Simulation summary

* the second transition state in the aqueous oxidation of the Si-Si bond of SiH2(OH)-SiH3 (a cluster model of silicon) by H2O2 with HF, 3 further explicit waters, etchant at 1 mol/L, its parts already together, multistep oxidation; at this point: Si-O forms, Si-Si breaks, O-O breaks and 2 H transfers: ωB97M-V/SMD//B3LYP-D4 Wiberg bond order (WBO) of the silicon–silicon bond to the leaving group 0.74, intrinsic atomic orbital (IAO) charge on the Si center 1.02 e, IAO atomic charge on the departing Si atom 0.33 e
* wurtzite AlN (P63mc), Sc on Al's site next to interstitial N, charge 0, spin 1/2, about Cs symmetry, nucleus: Al with 4 N at 1.87 to 1.90 Å, 4.57 Å from the atom with the most spin, mean of 2 alike: DD-PBE0 on HSE06 geometries ²⁷Al quadrupolar coupling constant -2.23 MHz, spin-up minus spin-down electron count in the atom's Voronoi cell 0.002 electrons